Task: estimate the r2SCAN+rVV10 result for NiAs-type titanium monoarsenide (P63/mmc) (no spin).
Answer: calculated density 5.84 g/cc, E_coh 5.06 eV per atom and density of states at the Fermi level 0.79 per eV per atom

Q: What does the relaxation of a second structure type (r2SCAN) give for ZrNH (Pnma)?
A: The DFT bandgap change ΔEg on going to the ZrBeSi-type phase is 0.57 eV and the change in volume ΔV/V0 upon adopting the ZrBeSi prototype structure is -4.1 %.

Q: What does DD-r2SCANH give for akimotoite (magnesium metasilicate)?
A: The theoretical band gap is 10.3 eV.
In experiments on MgSiO3 (enstatite, Pbca), the band gap is 8.8 eV (300 K, normal-incidence specular reflectance).

Q: What does PBEsol give for ZrTi2Co (Cmcm)?
A: The net magnetic moment μ is 0.0 Bohr magnetons per atom.